Si/Ti-terminated C54-TiSi$_2$(131) with one Si atom 2.8 Å below the surface replaced by Rh, indices refer to a cell with a < b < c | rev-vdW-DF2 | height of Rh above the clean surface's top atoms: -2.71 Å | displacement of Rh from the lattice site: 0.15 Å | distance from Rh to the nearest Si: 2.47 Å | distance from Rh to the nearest Ti: 2.59 Å | Bader charge of Rh: -1.03 e | largest displacement of a host atom: 0.23 Å